Calculated properties

Formula & Symmetry & Method & Result \\
\hline
orthorhombic Sr$_3$MgGeN$_4$ & Pnna & r2SCAN shifted to the HSE06 gap & calculated optical absorption onset relative to E$_g$ 0.41 eV; optical absorption edge at 10 μm⁻¹ (direct transitions only) 3.85 eV; coefficient of direct absorption for 589 nm light 0.00 per μm; ideal solar cell efficiency η (thickness L = 0.5 μm, direct absorption) 4.1 % \\
orthorhombic FrSbTeO$_6$ & Imma & DFT (r2SCAN) & energy separation between the two highest valence bands 0.00 eV \\